Within DFT-PBEsol, a (11-20)-oriented film of TiNaS2 (about 10 Å thick) is found to have a work function of 3.6 eV.
A (101)-oriented film of Al5Ni2Co3 (about 11 Å thick ({510} on the underlying cubic axes), with Si for the outermost Al) was studied in DFT-PBEsol, where its work function equals 4.4 eV.
Within AM05, the (1 1 0) facet of CaSr2 (I4/mmm, #139) (5.8 Å film) is found to have a work function of 0.9 eV.
Within SOGGA, the (0 0 1) facet of CoZr2Ge (P21/m, #11) (13.7 Å film) is found to have a work function of 2.9 eV.
Within DFT-PBEsol, the (11-20) surface of MoMnGaC (P-3m1) (7.4 Å film) is found to have a work function of 4.2 eV.
The (110) surface of Ru5GeSi4 (P4/mmm) (4.1 Å film) was studied in DFT-r2SCAN, where its work function equals 4.7 eV.
The (0 1 0) facet of RhV4 (C2/m, #12) (4.1 Å film) was studied in r²SCAN+SOC, where its work function equals 4.5 eV.
Within DFT-PBEsol, the (101) surface of Ca5Au4In (P4/mmm) (10.5 Å film) is found to have a work function of 3.4 eV.
Within optB88-vdW, the (110) surface of Ti2NbRh3 (P4/mmm) (4.1 Å film) is found to have a work function of 4.4 eV.
Within r²SCAN+SOC, the (1 1 0) facet of ordered IrIn0.5Ga0.5 (P4/mmm, #123) (6.3 Å film) is found to have a work function of 4.7 eV.
Within TM, the (11-20) facet of GaInTe (P3m1, #156) (8.3 Å film) is found to have a work function of 3.9 eV.
The (0 0 1) facet of Ir2Ta (I41/amd, #141) (12.0 Å film) was studied in r²SCAN+SOC, where its work function equals 5.1 eV.